| crystal | system | functional | average ruthenium–oxygen bond length [Å] | closest approach of chlorine and hydrogen atoms in different molecules [Å] | shortest intermolecular H···H distance [Å] | closest approach of carbon and hydrogen atoms in different molecules [Å] | closest approach of ruthenium and carbon atoms in different molecules [Å] |
|---|---|---|---|---|---|---|---|
| solid Ru(C5H6ClO2)3 (C5H6ClO2 has SMILES CC(=O)C(Cl)=C(C)[O-]) | molecular crystal, space group C2/c, 2 formula units per primitive cell, hypothetical packing copied from the Fe analogue | rev-vdW-DF2 | 2.001 | 2.68 | 2.24 | 2.84 | 4.13 |